DFT results

We ran GGA-PBEsol on cubic Ag₃Fe (Pm3̄m) (remark: not the ground state; doubtful) and found that its alloy formation energy referenced to the Fm3̄m phases of silver and iron is 376.6 meV/atom.
We ran GGA-PBE on tetragonal AgFe (P4/mmm) (remark: doubtful: the cell and its end members may not have kept one structure) and found that its alloy formation energy referenced to the Fm3̄m phases of silver and iron is 311.5 meV/atom.